Simulation summary

HgIn2S4 (space group Fd-3m), (311) surface by r2SCAN+rVV10 → surface energy per unit area 0.63 J m⁻²
Pt7IrO15F (space group P32), (10-11) surface by r2SCAN → surface energy per unit area 1.46 J m⁻²
orthorhombic yttrium oxyborate (space group Pnma), (0 2 1) face by r2SCAN → surface energy per unit area 1.24 J m⁻²
cubic Cu3LaO4 (space group Pm-3n), (2 1 1) face by r2SCAN → surface energy per unit area 0.75 J m⁻²
tetragonal V2ThSi2N (space group P4/mmm), (1 0 0) face by r2SCAN → surface energy per unit area 1.91 J m⁻²
rhombohedral titanium(IV) sulfide (space group R-3m), (0001) face by r2SCAN+rVV10 → surface energy per unit area 0.11 J m⁻²
cubic CoTaGe (space group F-43m), (3 3 1) face, ISPIN = 1 by r2SCAN (remark: may be polar) → surface energy per unit area 2.84 J m⁻²
monoclinic NbTeCl (space group C2/m), (4 0 1) face by r2SCAN+D4 → surface energy per unit area 0.23 J m⁻²